Simulation summary

When Al5Ru6Si (No. 65) is calculated with BLYP, the density of states within about 0.4 eV of the Fermi energy is 0.654 states/eV per atom.